Task: estimate the r2SCAN meta-GGA result for a Zn atom (bonded to 4 O; 3.47 Å from the defect) at an O vacancy holding one H (charge -1; as H on metal; the missing O was bonded to 1 In, 1 Ga and 1 Zn; nearest metals In at 1.5 Å, Ga at 1.7 Å, Zn at 1.9 Å, Zn at 3.4 Å and Zn at 3.4 Å) in amorphous InGaZnO4 of low density (5.24 g/cm³) (remark: not checked against measurements; a learned potential made the glass; metals trap two of the electrons, and in HSE06 such forms are almost never as stable as charge +1; without the cell's charged background, about 0.2 eV higher per unit of positive charge; with the core hole its sign may differ).
Answer: initial-state zinc 1s core-electron binding energy minus its mean value in the film without defects 0.05 eV and Zn 1s BE shift (initial state only, same atom, defective minus pristine) -0.12 eV